Simulation summary

When Pd₈Au [I4/mmm, No. 139] is calculated with PBEsol, the density of states within about 0.4 eV of the Fermi energy is 1.644 states/eV per atom.

When C incorporated on the Si sublattice in high-pressure clinoenstatite (MgSiO₃) [C2/c, No. 15] (25% C-doped) is calculated with HSE06, the cell length a is 9.255 Å, the cell parameter along the b axis is 8.709 Å, the c-axis length is 5.121 Å, the ⟨d⟩ from the doped site to its 4 NNs is 1.590 Å and the relative change in mean atomic volume is -1.784 %.